Computed values

compound	case	method	remark	shortest Zn–F bond [Å]	longest Zn-F bond distance [Å]	d_Zn-O [Å]	Zn(surface)-Cl(adsorbate) bond distance [Å]
ZnO(10-10) (wurtzite), fluorinated, 11.9 F per square nanometre	surface Zn atom (bonded to 2 F and O, and to Cl of the adsorbate; 1.2 Å below the adsorbate-free surface's top heavy atom) beside reacted SiMe3Cl (split into C3H9Si (on F) and Cl (on Zn)), adsorbed at a surface density of 0.75 × 10¹⁴ per cm²	r2SCAN+rVV10	the surface is metastable, as it has a lower form; other products may be lower	1.93	2.16	2.03	2.33